formula; case; functional; remark; result
2H-MoTe2 (P63/mmc) with Re on 3.12% of the Mo sites (4.1×10²⁰ cm⁻³); bulk layered crystal, periodic array of neutral dopants, at the undoped r2SCAN+rVV10 lattice, a competing form, site symmetry -6m2; r2SCAN+rVV10; not checked against measurements; "energy relative to the preferred form with site symmetry mm2 0.08 eV; mean nearest-neighbor distance of Re 2.692 Å; displacement of Re from the lattice site 0.00 Å; magnetic moment per dopant 0.67 μB"
GaAs (F-43m) with F on 3.12% of the As sites (6.9×10²⁰ cm⁻³); periodic array of neutral dopants, at the undoped r2SCAN lattice, lowest competing form, site symmetry 3m; r2SCAN meta-GGA; not checked against measurements; "energy relative to the preferred form with site symmetry mm2 0.52 eV; mean nearest-neighbor distance of F 2.425 Å; shortest nearest-neighbor distance of F 2.240 Å; longest nearest-neighbor distance of F 2.979 Å; displacement of F from the lattice site 0.94 Å"